At the RPBE on r2SCAN geometries level, Mo_Hf in hafnium metal (P6_3/mmc, No. 194) (remark: not checked against measurements) shows a solution energy of Mo relative to bulk Mo of 1.04 eV. According to RPBE on rescaled r2SCAN geometries, P_i in zirconium disilicide (Cmcm, No. 63) (lowest-energy site, P referenced to gas-phase P2) (remark: not checked against measurements) has a solution energy E_sol excluding zero-point energy of 2.23 eV and an E_sol incl. r2SCAN ZPE of 2.26 eV.